r²SCAN gives AlTaO$_{4}$ (space group I4$_{1}$md) a free energy of the step from OH to O of 1.79 eV and a free energy of adsorbed OH of 1.56 eV.